First-principles data

Within HSE06, N4 Nb2 Ti1 Zr1 in P3m1, trigonal (fixed Hf2ZrTiN4 cell) is found to have a N(E) within ~0.2 eV of EF of 0.152 states/eV per atom.
Within HISS, Ba4GeP in P4/mmm (+5.4% shear strain between [110] and [001]) is found to have a N(E) within ~0.2 eV of EF of 0.546 states/eV per atom, an E(ε) − E(0) of 3.192 meV atom⁻¹ and a tangential stress of 0.473 GPa.
Ti2PtAg in P4/mmm was studied in HSE06, where its N(E) within ~0.2 eV of EF equals 0.880 states/eV per atom and its average band velocity magnitude at EF equals 4.626 10⁵ m/s.
B2 Ir1 in Pmmn, orthorhombic was studied in r2SCAN, where its N(E) within ~0.2 eV of EF equals 0.255 states/eV per atom, its free-carrier plasma energy averaged over all directions equals 5.526 eV and its ρ0λ averaged over transport directions equals 11.20 10⁻¹⁶ Ω m².